Computed values

compound, symmetry, case, theory, result
vanadium(IV) selenide, -, "point defect I_{Se} in a sheet, I doping level: 4.17%", r2SCAN, vertical height h between the lowest and highest atoms 3.581 Å; average distance from the dopant site to its 3 nearest neighbors 2.798 Å; change in the in-plane area per atom 1.771 %
SrLa2P, R3m, "(11-20) surface, 6.1 Å film", HISS, average DOS within approximately ±0.2 eV of the Fermi level 1.062 states/eV per atom
Sc3Ru2Ni, P4/mmm, -, r2SCAN, average volume per atom 16 A^3/atom
Pd8ZnIn2, -, "(110) film, slab thickness of about 12 Å, indexed in the ordered cell, In atoms nearest the surface replaced with Hg", r2SCAN, electron work function 4.6 eV
MnCo2, "Cmcm, orthorhombic", -, PET-OMat-S (machine-learned potential), formation energy per atom 0.0 eV/atom
Ba7Al4Ge9, "Fmm2, orthorhombic", "point defect V_{Ba}^0 (13-fold site), 40-atom simulation cell", optB88-vdW, average DOS within approximately ±0.4 eV of the Fermi level 0.335 states/eV per atom
ZrCuSn, "Pnma, orthorhombic", "(010) surface plane, 8.6 Å thick layer", r2SCAN, average DOS within approximately ±0.2 eV of the Fermi level 0.603 states/eV per atom
Ge6SnSi3C6, "Pm, monoclinic", -, r2SCAN, harmonic mean of the directional hole effective masses 0.412 m_0; alloy formation enthalpy from the Fmm2 parent compounds Ge3Si2C3 and Ge3Sn2C3 10.92 meV atom⁻¹
LaIrAl3, "I4mm, tetragonal", -, r2SCAN, average DOS within approximately ±0.2 eV of the Fermi level 0.567 states/eV per atom
TaIrRhZn, "I-4m2, tetragonal", "point defect Ga_{Zn}, Ga doping level: 20%", HSE06, average DOS within approximately ±0.4 eV of the Fermi level 0.240 states/eV per atom
Cr2Rh5, "C2/c, monoclinic", "(001) surface plane, 16.9 Å thick layer", PBEsol, surface energy per unit area 3.0 J/m^2
Mn2Cr3AlSe8, R-3m, "S substituting for Se (next to 3 Cr and 1 Mn), 1 in 16", r2SCAN+rVV10, net spin magnetic moment per cell 38 Bohr magnetons; largest atomic spin magnetic moment 4.351 Bohr magnetons